DFT results

We ran r²SCAN on Zr2PdPtCu2Al2 (P-4m2) and found that its Re(ε) at 633 nm is 0.36 and its absorptive part ε2 of the complex permittivity for 633 nm light is 14.

We ran r²SCAN on Y2Cu2Sn3 (#63) and found that its Re(ε) at 633 nm is 3.5 and its absorptive part ε2 of the complex permittivity for 633 nm light is 25.